1. CoCN₂ (space group No. 194), (0001) in-plane biaxial strain of -2%: PET-OMAD-S (machine-learned potential) (remark: without LO-TO splitting) ω_max(Γ) 1901 1/cm
2. ordered AlP₀.₂Sb₀.₈ (space group No. 82): r2SCAN meta-GGA (remark: without LO-TO splitting) ω_max(Γ) 391 1/cm
3. ordered Cd₀.₆Mg₀.₄S₀.₈Te₀.₂ (space group No. 160): DFT (PBEsol) (remark: without LO-TO splitting) ω_max(Γ) 372 1/cm
4. In₃Al₂GaSb₆ (space group No. 157), +1.5% equibiaxial strain in (0001), other strain components zero: DFT (PBEsol) (remark: without LO-TO splitting) ω_max(Γ) 288 1/cm